{"formula": "InNiSn", "sg": "F4̄3m", "xc": "GGA-PBEsol", "V/N [Å3/atom]": 19.3}
{"formula": "zirconium(IV) sulfide (ZrS₂)", "sg": "R3̄m", "xc": "HSE06 hybrid DFT", "calculated minimum direct band gap [eV]": 2.468}
{"formula": "Sn₂Te₃", "sg": "R3̄m", "xc": "optB88-vdW", "N(E) within ~0.2 eV of EF [states/eV per atom]": 0.575}
{"formula": "CsRbTe₂", "sg": "Pmc2₁", "case": "+2% equibiaxial strain in (001)", "xc": "HSE06 hybrid DFT", "calculated minimum direct band gap [eV]": 1.939}
{"formula": "NbTaV", "sg": "Imma", "xc": "GGA-PBEsol", "N(E) within ~0.2 eV of EF [states/eV per atom]": 1.260}
{"formula": "CuInBi", "sg": "P63mc", "xc": "vdW-DF3-opt2", "formation enthalpy [eV per atom]": 0.11}
{"formula": "Sr4GeTeI2", "sg": "P2/m", "case": "-3% uniaxial strain along [100]", "xc": "PET-OMAD-S (machine-learned potential)", "energy relative to the unstrained structure [meV per atom]": 3.711, "uniaxial stress (tension positive) [GPa]": -1.063}
{"formula": "Cd₂PbS₂Se", "sg": "P1", "xc": "DFT-LDA", "remark": "doubtful: it includes the strain energy of another functional's geometry", "formation enthalpy [eV per atom]": -0.51}
{"formula": "In₄Al₃As₂Sb₅", "sg": "R3m", "xc": "GGA-PBEsol", "remark": "without LO-TO splitting", "top zone-centre optical mode [cm-1]": 343}
{"formula": "BeLi₂Cl₄", "sg": "I4̄2m", "expt.": "BeLi2Cl4 (phase not stated): formation enthalpy = -1320 kJ/mol (298 K)", "xc": "r2SCAN meta-GGA", "formation enthalpy [eV per atom]": -1.90}
{"formula": "AgAuSn₄", "sg": "P4/mmm", "xc": "r2SCAN meta-GGA", "theoretical density [g/cm^3]": 8.474, "average nearest-neighbour interatomic distance [Å]": 2.910, "lattice parameter a [Å]": 4.750, "unit cell dimension c [Å]": 6.773, "Ag-site bond length averaged over the 8 nearest neighbours [Å]": 2.927}
{"formula": "tI16-B₂CO", "xc": "HSE06 hybrid DFT", "calculated VBM–CBM gap [eV]": 4.22}
{"formula": "Pb₂TeSe₄S₂", "sg": "C2", "xc": "r2SCAN+rVV10", "N(E) within ~0.2 eV of EF [states/eV per atom]": 0.438}
{"formula": "Ag₂InSnSb₂", "sg": "R3m", "xc": "HSEsol", "N(E) within ~0.2 eV of EF [states/eV per atom]": 0.303}
{"formula": "gallium niobate (GaNbO₄)", "sg": "C2/m", "xc": "r2SCAN meta-GGA", "lowest Γ-point phonon frequency excluding acoustic modes (imaginary reported as negative) [cm-1]": 110.9, "one-third of the trace of the high-frequency dielectric tensor": 4.213, "directionally averaged long-wavelength refractive index": 2.053}
{"formula": "ZnCdTe2", "sg": "Cm", "xc": "r2SCAN meta-GGA", "V/N [Å3/atom]": 31.7}